AgScRbCsF₆ [R3, No. 146]
functional: r2SCAN
remark: doubtful: the cell and its end members may not have kept one structure
Rb₂ScAgF₆–Cs₂ScAgF₆ mixing energy (R3̄ endmembers as reference): 2.576 meV per atom